| compound | system | method | remark | initial-state In 1s binding-energy shift (relative to its element's mean in the defect-free film) [eV] | initial-state In 1s binding-energy shift (relative to the same atom without the defect) [eV] |
|---|---|---|---|---|---|
| amorphous InGaZnO4 of low density (4.75 g/cm³) | In atom (bonded to 4 O; 3.86 Å from the defect) at an O vacancy (charge 0; the missing O was bonded to 3 In; nearest metals In at 1.8 Å, In at 1.9 Å, In at 2.3 Å, Ga at 3.2 Å and Zn at 3.6 Å) | r2SCAN | not checked against measurements; a learned potential made the glass; with the core hole its sign may differ | 0.45 | 0.10 |